PBE0-D3(BJ)/SMD//B3LYP-D4 run on aqueous-phase peroxyacetic acid oxidation of the Si-H bond in a SiH(GeH3)F-H cluster representing SiGe, 3 further explicit waters, etchant at 1 mol/L, multistep oxidation (remark: this method missed its lab check; the change with temperature is unreliable) finished: log10 of the Eyring rate per bond in s⁻¹ (80 °C, 1 mol/L of etchant) = 0.5
ωB97M-V/C-PCM//B3LYP-D4 run on aqueous cleavage of the Si-Si bond of SiH(OSiH3)(SiH3)-SiH3 (a cluster model of silicon's native oxide) by F⁻, 3 further explicit waters, etchant at 1 mol/L, associative path (remark: this method missed its lab check; the change with temperature is unreliable; B3LYP-D4 and ωB97M-V disagree, so the saddle may be misplaced) finished: log10 of the Eyring rate per bond in s⁻¹ (80 °C, 1 mol/L of etchant) = 2.4
PBE0-D3(BJ)/SMD//B3LYP-D4 run on aqueous hydrolysis of the silicon model compound Si(OH)3-SiH3 at the Si-Si bond, no further explicit waters, etchant at 1 mol/L, direct path with no adduct (remark: this method missed its lab check; the change with temperature is unreliable) finished: log10 of the Eyring rate per bond in s⁻¹ (80 °C, in pure water) = -9.8, log10 of the Eyring rate per bond in s⁻¹ (160 °C, in pure water) = -6.4
LC-ωPBE-D3(BJ)/SMD//B3LYP-D4 run on Si–O bond cleavage in the low-k organosilicate cluster model Si(OSiH3)2(CH3)–OSiH3 by two HF molecules in aqueous solution, 3 further explicit waters, etchant at 1 mol/L, its parts already together, direct path with no adduct (remark: this method missed its lab check; the change with temperature is unreliable) finished: log10 of the Eyring rate per bond in s⁻¹ (80 °C, 1 mol/L of preassociated etchant) = -0.4